Calculated properties

r²SCAN run on a Si dangling bond (backed by three O) with added H near the interface of nitrided SiO2 on Si(001), 5.9 Å into the amorphous SiO2 from interface 1 (remark: one site in one model; shallow levels aren't counted; a lower structure may be missing) finished: stable charge across the gap of Si = 0.00 e
HSE run on O vacancy with added NH near the interface of Si4O5N2 on Si(001), 0.3 Å into the amorphous Si4O5N2 from interface 1 (remark: one site in one model; shallow levels aren't counted) finished: stable charge across the gap of Si = 0.00 e
r²SCAN run on interstitial O near the interface of ZrO2/SiO2 on Si(001), 3.2 Å into the amorphous ZrO2 from interface 3, the second interface of SiO2 with ZrO2, bonded to 3 Zr at charge -2 (remark: one site in one model; shallow levels aren't counted) finished: stable charge across the gap of Si = -2 e
r²SCAN run on O vacancy near an interface of the HfO2/SiO2/Si(001) stack, 1.3 Å into the amorphous SiO2 from interface 4, the lower (001) face of Si against SiO2, at a site bonded to 2 Si (remark: one site in one model; shallow levels aren't counted) finished: stable charge across the gap of Si = 0.00 e
r²SCAN run on a Si dangling bond (backed by two Si and one O) near the interface of HfO2 on Si(001), 0.5 Å into the Si from interface 1, the upper (001) face of Si against HfO2 (remark: one site in one model; shallow levels aren't counted) finished: stable charge across the gap of Si = 0.00 e
r²SCAN run on N DB (two Si backbonds) + H near the Si3N4/Si(001) interface, 0.7 Å into the Si from interface 1 (remark: one site in one model; shallow levels aren't counted; a lower structure may be missing) finished: stable charge across the gap of Si = 0.00 e
HISS run on near-interfacial nitrogen vacancy in the Si2N2O/Si(001) system, 4.6 Å into the amorphous Si2N2O from interface 2, at a site bonded to 3 Si (remark: one site in one model; shallow levels aren't counted) finished: stable charge across the gap of Si = 1 e